First-principles data

* O2Ti [P4_2/mnm, no. 136], rutile-type, pulled along [001] with all other stress components at zero: r²SCAN Ti-O bond length (most elongated bond of this type) under a tensile strain of 0% 1.947 angstrom